First-principles data

orthorhombic ordered Hg0.75Zn0.25Te (space group Fmm2, orthorhombic) was studied in r2SCAN, where its volume equals 33.7 Å³/atom.

Within r2SCAN, trigonal Sn3Au3CoIn2 (space group P3m1, trigonal) (remark: not the ground state) is found to have a density of states within about 0.2 eV of the Fermi energy of 0.497 states/eV per atom, a spin polarisation in the vicinity of the Fermi level of -43.48 % and a maximum spin magnetic moment on a single atom of 2.183 μ_B.

Within WC, Mg2Ni2Si3 (space group C2/m) (at 2 GPa) is found to have a density of states within about 0.2 eV of the Fermi energy of 0.291 states/eV per atom.

Within HSE12s, tetragonal Ce2Se2BrCl (space group P-4m2, tetragonal) (+2% uniaxial strain along [001]) is found to have a magnetic moment per atom of 0.33 μB/atom.

Within PBEsol, U2N2Te (space group I4/mmm) (+3.6% shear strain between [100] and [001]) is found to have an average nearest-neighbour interatomic distance of 2.436 Å, a distance from uranium to the closest atom in its first coordination shell of 2.226 Å and a longest U–X distance (X = first-shell neighbor) of 2.233 Å.

Within PBEsol, cubic AlCoNbLi (space group P-43m, cubic) is found to have a volume of 13.2 Å³/atom.

trigonal ordered Si0.5Ge0.5 (space group P3m1, trigonal) was studied in r2SCAN, where its volume equals 21.3 Å³/atom.

cubic palladium dichloride (PdCl2) (space group Pa-3, cubic) was studied in r2SCAN, where its theoretical bandgap energy equals 0.00 eV.

Within vdW-DF3-opt2, tetragonal SrTe3 (space group P-421m, tetragonal) is found to have a bulk modulus B0 of 36 GPa.

Within N12, full-Heusler SnNi2Lu is found to have a second-order elastic constant C44 of 45.01 GPa, a ν_VRH of 0.338, a longitudinal wave speed cL in a polycrystal of 4.168 km s⁻¹, a transverse sound velocity vt of the polycrystalline aggregate of 2.062 km s⁻¹ and a Debye characteristic temperature from elastic data of 274.0 K.

Within LAK, trigonal TiSc2N3 (space group P-3m1, trigonal) (remark: doubtful: it includes the strain energy of another functional's geometry) is found to have an E_form of -2.02 eV/atom.

Within HSE06, Ga3B5N6Sb2 (space group Pm) (remark: doubtful: it includes the strain energy of another functional's geometry) is found to have an E_form of 0.00 eV/atom.

TiPd3SiGe (space group P-6m2) was studied in MACE-MPA-0 (machine-learned potential), where its second-order elastic constant C11 equals -123.3 GPa, its second-order elastic constant C12 equals 486.3 GPa, its second-order elastic constant C13 equals 89.18 GPa, its second-order elastic constant C33 equals 247.9 GPa and its second-order elastic constant C44 equals -5.13 GPa.

Within optB88-vdW, tetragonal ZnPd2Ag (space group P4/mmm, tetragonal) (started as Cmmm) is found to have an E_form of -0.28 eV/atom.

Within PBEsol, monoclinic AlGa2PS3 (space group Cm, monoclinic) is found to have a minimum optical phonon frequency ω_min at the Γ point (imaginary modes negative) of 70.08 1/cm.

monoclinic MgSbTe2Br (space group C2/m, monoclinic) was studied in DSH, where its theoretical minimum direct band gap equals 2.030 eV.

CoPt4Fe3 (space group I4/mmm) was studied in PBEsol (remark: not the ground state; doubtful), where its Debye characteristic temperature from elastic data equals 378.2 K.

Within r2SCAN, tetragonal SnGaKS4 (space group I-4, tetragonal) is found to have a Debye characteristic temperature from elastic data of 210.2 K.

Within r²SCAN+SOC, tetragonal Bi3Ba6N2 (space group I4/mmm, tetragonal) (+2% uniaxial strain along [110]) is found to have a density of states within about 0.4 eV of the Fermi energy of 1.035 states/eV per atom.

Within PBEsol, a 2D sheet of niobium disulphide (NbS2) is found to have a density of states within about 0.2 eV of the Fermi energy of 0.614 states/eV per atom.

Co2Ag2Ir3 (space group Cm) was studied in HSEsol (remark: doubtful: it relaxed to a cell whose proportions differ from the given one's by over 8%), where its magnetic moment per atom equals 0.83 μB/atom.

Within N12, orthorhombic Zn5Ag (space group Cmmm, orthorhombic) is found to have a density of states within about 0.2 eV of the Fermi energy of 0.294 states/eV per atom.

hexagonal Ru6MoCr (space group P-6m2, hexagonal) (+3% uniaxial strain along [11-20]) was studied in LDA, where its volume equals 13.3 Å³/atom.

orthorhombic stannous bromide (SnBr2) (space group Pnma, orthorhombic) (-1.5% uniaxial strain along [001]) was studied in MS1, where its effective mass of electrons equals 0.58 mₑ.

orthorhombic Al3Ru4Ta (space group Cmmm, orthorhombic) was studied in PET-MAD-S 1.6 (machine-learned potential), where its bulk modulus B0 equals 204 GPa.

Within PBEsol, orthorhombic CrRuSb2 (space group Pmc21, orthorhombic) (spins up-down-up-down) is found to have an average nearest-neighbour interatomic distance of 2.603 Å.

tetragonal Pb5S2SeTe2 (space group I4mm, tetragonal) (at 4 GPa) was studied in HSE06, where its unit-cell parameter a equals 4.314 Å, its cell length c equals 30.53 Å, its mass density equals 8.384 g/cm3, its average nearest-neighbour interatomic distance equals 2.942 Å, its distance from lead to the closest atom in its first coordination shell equals 2.847 Å and its longest Pb–X distance (X = first-shell neighbor) equals 3.275 Å.

Within MS2, B8 aluminium arsenide is found to have a density of states within about 0.2 eV of the Fermi energy of 0.173 states/eV per atom and an average Fermi velocity of 7.088 10⁵ m/s.

Within HSE06, tetragonal NbAg3O4 (space group I-42m, tetragonal) is found to have a theoretical minimum direct band gap of 2.085 eV.

Within vdW-DF-cx, O (space group P42/mnm) is found to have a maximum spin magnetic moment on a single atom of 1.000 μ_B.

orthorhombic Al3Rh5 (space group Cmmm, orthorhombic) (on the lattice of Pd5Al3) was studied in HSE06, where its theoretical bandgap energy equals 0.00 eV.

rhombohedral GaCo3Ti2 (space group R-3m, rhombohedral) was studied in r2SCAN, where its density of states within about 0.2 eV of the Fermi energy equals 0.909 states/eV per atom.